Calculated properties

| crystal | symmetry | method | result |
|---|---|---|---|
| In$_{5}$P$_{3}$Te$_{3}$ | Pmm2 | HSE06 hybrid DFT | calculated minimum direct energy gap 0.31 eV; calculated electronic band gap E$_{g}$ with SOC included 0.29 eV; calculated smallest same-k valence-to-conduction gap with SOC 0.29 eV |
| Co2Cr3O12 | Pbcn | HSE06 hybrid DFT | calculated minimum direct energy gap 2.33 eV |